Li2MnO2 in P-3m1, (0001) surface, 15.7 Å film by GGA-PBEsol (remark: doubtful) → calculated bandgap energy 0.16 eV